Calculated properties

Compound; Method; Remark; Maximum zone-center phonon frequency (no LO-TO splitting) [cm^-1]
vacancy-ordered double perovskite cesium hexabromotellurate; DFT-PBEsol; without LO-TO splitting; 193